The recoil ejection of Br from the surface of initially bare Cu(110), then modified (added Br: 8.4 per nm²) (kick along the outward normal to the Br atom, which has 5 Br-Cu bonds to the surface and lies 0.16 Å below the highest atom, 0.72 nm² cell at 0 K, one trajectory after a recoil of 3.157 eV) was studied in r2SCAN molecular dynamics (remark: may be off, as the trajectory didn't conserve energy well), where its maximum attractive force on the departing Br atom equals 1.27 eV/Å, its height gained by the bromine atom at the force maximum equals 0.76 Å, its ejection angle from the surface normal as the Br clears the surface equals 4 °, its lateral kinetic energy of the Br atom as it clears the surface equals 0.00 eV, its slab kinetic energy as the Br atom clears the surface equals 0.21 eV and its max atomic displacement (slab atoms, at the time of Br escape) equals 0.50 Å.